| Formula | Space group | Functional | Magnetization [T] |
|---|---|---|---|
| Np4PuS10 | I4/m | DFT-r2SCAN | 0.55 |